First-principles data

DFT (r2SCAN) gives Ir1 La1 Nd1 O6 Rh1 [Cm] a modulus of rigidity of 82 GPa and an elastic modulus of 216 GPa.
r2SCAN+rVV10 predicts that Ca1 Te2 [Pa-3] has a bulk modulus B0 of 34 GPa.
AMSET (on r2SCAN's bands) predicts that SrGe2O5 [Pbam] (wavelength: 266, thickness: 1000, diameter: 30, bias: 2, gap: HSE06, bands: semilocal) has an electron mobility (μe) in the PD of 213.6 cm2/V·s and a photodiode hole mobility μh of 6.9 cm2/V·s.
Boltzmann equation in r2SCAN, with Ge's mass set to 28.1 predicts that Ge1 Os2 Si2 [Pbcn] (temperature: 300, mass of: Ge, mass: 28.1) has a Tr(κph)/3 at T = 300 K from the phonon Boltzmann equation at the r2SCAN level, with one atomic species assigned a different mass of 7.38 W m-1 K-1, a phonon thermal conductivity κph in the highest-κ direction at 300 K, from the Boltzmann equation with r2SCAN and a modified mass for one element of 9.05 W m-1 K-1, a lattice thermal conductivity along the least conductive direction at 300 K (BTE, r2SCAN, one element's atomic mass modified) of 6.50 W m-1 K-1, a r2SCAN-BTE phonon thermal conductivity anisotropy factor (highest/lowest direction) at 300 K after changing the atomic mass of one element of 1.39, an isotopically pure average lattice thermal conductivity at 300 K (r2SCAN, BTE, one element's mass changed) of 7.48 W m-1 K-1 and a mean fractional linewidth ⟨Γ/ω⟩ at T = 300 K from the phonon BTE (r2SCAN, one element assigned a different mass) of 1.30 %.
r2SCAN+rVV10 predicts that Bi2 Br1 I2 P1 Te3 (010) [Cm] has a surface energy γ of 0.48 J m-2.
r2SCAN, on the structure from r2SCANh gives Cd1 Ge1 In1 Sb3 [P2_1] an electronic contribution to the dielectric constant (r2SCAN) of 13.66.
DFT (r2SCAN) gives Gd1 O3 Ta1 (120) [Amm2] a surface energy γ of 1.93 J m-2.
DFT (r2SCAN) predicts that Bi1 O6 Sc1 Te1 [P-31c] has a V/N of 13.5 Å³ per atom.
DFT (r2SCAN) predicts that F2 Ge1 O1 [Pna2_1] has a phonon frequency with the largest IR intensity of 892 cm⁻¹, an IIR of the most intense line of 393 km/mol per formula unit, a ΣI_IR/V (all modes) of 19.27 km/mol per Å³, an IR intensity ratio I_max/ΣI of 34 % and a highest Γ-point phonon frequency without LO–TO splitting of 963 cm⁻¹.
DFT (r2SCAN) gives Ba2Ta8Nb7O32 [R3] a largest atomic magnetic moment of 0.11 Bohr magnetons, a net magnetization of 0.02 T and an absolute spin polarisation at the Fermi level of 2 %.
DFT (r2SCAN) predicts that Ac4 Si3 (100) [I-43d] has an E_vac − EF of 1.99 eV.
r2SCAN+rVV10 predicts that S1 Se2 [P2/c] has a calculated density of 3.89 g/cm3, a decomposition energy (negative if stable) of 54 meV per atom and an E_coh of 2.77 eV per atom.